Calculated properties

According to PBEsol, tetragonal Ga2IrLi2Ni2Ru [P-4m2, tetragonal] ((1,1) superlattice) has a heat of formation of -0.24 eV/atom.
According to PBEsol, orthorhombic disodium metasilicate [Cmc2_1, orthorhombic] has a heat of formation of -2.40 eV/atom. Experiment gives it a formation enthalpy of -363 kcal/mol, or -2.62 eV/atom (298 K).
At the PBEsol level, orthorhombic CoFeHf2Ni2Zr2 [Amm2, orthorhombic] ((1,1) superlattice) shows a heat of formation of -0.39 eV/atom.
At the PET-MAD-S 1.6 (machine-learned potential) level, Lu4Sb2BiAs [R-3m] (1 + 1 superlattice) shows a heat of formation of -1.24 eV/atom.
At the r2SCAN level, tetragonal AlCu2Ti [P4/mmm, tetragonal] shows a heat of formation of -0.24 eV/atom.
At the LDA level, orthorhombic AgCo2Rh2Ru [Pmm2, orthorhombic] ((1,1) superlattice) (remark: doubtful: it includes the strain energy of another functional's geometry) shows a heat of formation of 0.29 eV/atom.
According to PET-OMat-S (machine-learned potential), CoPdNi6Ge4 [P4mm] (2 + 2 superlattice) has a heat of formation of -0.27 eV/atom.
At the PET-OMAD-S (machine-learned potential) level, tetragonal Hf2InMg [P4/mmm, tetragonal] shows a heat of formation of -0.09 eV/atom.